Computed values

| compound | space group | functional | result |
|---|---|---|---|
| La6Cu6O17 | P312 | DFT (r2SCAN) | shear modulus 50.7 GPa; Young's modulus 135 GPa; Poisson ratio 0.33; density 6.10 g/cm³; hydrostatic bulk modulus 129 GPa; universal anisotropy index 0.23 |
| Sr2Cu3AgGa4 | P-4m2 | DFT (r2SCAN) | nearest neighbours (Cu–Ga) 2.52 Å; nearest neighbours (Ag–Ga) 2.57 Å; nearest neighbours (Sr–Ga) 3.30 Å |
| triclinic C₃H₁₅Mo₃N₃S₄ | P1̄ | r²SCAN+rVV10 | electron mass (at 12° from a) 8.4 m_e; electron mass (at 18° from [111]) 12 m_e; electron mass (at 9° from [01−1]) 18 m_e |
| rhombohedral CaPd₂Sb | R3̄m | DFT (r2SCAN) | electrons per atom (filled shells, Pd 4d) 9.5; band centre from the Fermi level (filled shells, Pd 4d) -3.05 eV; electrons per atom (filled shells, Sb 5s) 1.6; band centre from the Fermi level (filled shells, Sb 5s) -10.08 eV; electrons per atom (filled shells, Sb 5p) 3.9; band centre from the Fermi level (filled shells, Sb 5p) -3.40 eV |